DFT results

With GGA-PBEsol, we obtain for the point defect Re_Sc in 2H-ScCuO2 (P63/mmc, hexagonal) (25% Re) a calculated HOMO-LUMO gap of 0.000 eV.

Calculations on the neutral point defect V_In (site 2 of 4) in orthorhombic As1 Ga3 In4 P6 (Imm2, orthorhombic) (28-atom cell) with HSE yield a calculated HOMO-LUMO gap of 0.000 eV.